DFT results

compound & space group & system & theory & remark & result \\
\hline
Li3SeF & Pm-3m & - & HSE06 & - & crystallographic density Dx 3.181 g/cm³; mean nearest-neighbor separation 2.143 angstrom; a 3.958 angstrom; ⟨dNN⟩ (Li site, 2-fold coordination) 1.979 angstrom \\
Cs2HgSe & Fm-3m & - & SevenNet-0 (machine-learned potential) & - & frequency of the lowest Γ-point optical mode (negative values denote imaginary frequencies) 33.84 cm-1 \\
Li2ZnSiS2Se2 & C2 & - & MACE-MPA-0 (machine-learned potential) & - & heat of formation -0.9 eV per atom \\
Cu3Cd & Pm-3m, #221 & - & WC & doubtful & average vF 11.01 10⁵ m/s \\
SrLa2S2F4 & I4/mmm, #139 & - & PBEsol & - & heat of formation -3.4 eV per atom \\
Tl2MoCl6 & Fm-3m & - & PET-OMat-S (machine-learned potential) & - & V/N 29 Å^3/atom \\
Al2ScSn & P4/mmm, #123 & - & LDA & doubtful & average vF 6.008 10⁵ m/s \\
Al3As2Sb & I-4m2, #119 & biaxially strained by +0.75% in the (110) plane & PET-OMat-S+D3(BJ) (machine-learned potential) & - & V/N 25 Å^3/atom \\
Ti3Mo2Zr3C8 & P3m1, #156 & - & PBEsol & - & V/N 14 Å^3/atom \\
Mg3ZnO4 & Pm-3m, #221 & - & PBEsol+D3 & - & heat of formation -2.5 eV per atom \\
1T-zirconium disulfide & P-3m1, #164 & - & r2SCAN+D3(BJ) & - & highest Gamma-point phonon wavenumber of the calculated cell 330.3 cm-1 \\
cotunnite-type PbBr2 & Pnma & at 2 GPa & r2SCAN & without LO-TO splitting & highest-frequency Γ mode without LO–TO splitting 153 cm-1 \\